Computed values

| formula | space group | system | lab value | method | result |
|---|---|---|---|---|---|
| AgReO4 | I41/a | Pb substituting for Ag, 12.5% Pb | - | r2SCAN | unit-cell parameter a 5.359 Å; unit-cell edge length c 11.72 Å; average distance from the dopant site to its 8 nearest neighbors 2.583 Å; per-atom volume change ΔV/V_0 1.204 % |
| monoclinic SrAlP₂O₈ | C2/m, no. 12 | - | - | r2SCAN | unit-cell parameter a 7.995 Å; unit-cell edge length b 5.094 Å; unit-cell edge length c 7.282 Å; theoretical density 3.415 g cm⁻³; mean NN distance 1.640 Å; average distance from Al to its 6 nearest neighbors 1.874 Å |
| rhombohedral BaNi₄O₈ | R3̄m, no. 166 | Sn substitutional on Ni (site 1 of 2), 1 of 8 replaced | - | PBEsol | unit-cell parameter a 5.760 Å; unit-cell edge length c 18.68 Å; average distance from the dopant site to its 6 nearest neighbors 2.044 Å; per-atom volume change ΔV/V_0 4.544 % |
| tetragonal Nb₄N₃ | - | Ce substitutional on Nb (4-fold site), x_Ce = 5% | - | r2SCAN | unit-cell parameter a 4.415 Å; unit-cell edge length c 8.746 Å; average distance from the dopant site to its 4 nearest neighbors 2.321 Å; per-atom volume change ΔV/V_0 2.390 % |
| tetragonal TaMo₃ | P4/nmm, no. 129 | - | - | r2SCAN | unit-cell parameter a 3.177 Å; unit-cell edge length c 12.81 Å |
| triclinic Ag₂ZnSnS₃Te | P1, no. 1 | Se substitutional on Te, 1 of 4 replaced | - | r2SCAN | unit-cell parameter a 5.631 Å; unit-cell edge length b 5.633 Å; unit-cell edge length c 7.328 Å; average distance from the dopant site to its 4 nearest neighbors 2.626 Å; per-atom volume change ΔV/V_0 -1.180 % |
| hexagonal Eu | P6₃/mmc, no. 194 | - | Eu (cubic, Im-3m): density 5.24 g/cm³ | PBEsol | unit-cell parameter a 3.797 Å; unit-cell edge length c 6.099 Å; theoretical density 6.629 g cm⁻³; mean NN distance 3.755 Å; minimum interatomic distance 3.755 Å |
| trigonal ordered Sn₀.₂₅Ge₀.₁₂₅Si₀.₆₂₅ | P3m1, no. 156 | Ga substitutional on Ge (site 2 of 2), 1 of 6 replaced | - | r2SCAN | unit-cell parameter a 4.042 Å; unit-cell edge length c 26.94 Å; average distance from the dopant site to its 4 nearest neighbors 2.449 Å; per-atom volume change ΔV/V_0 -0.100 % |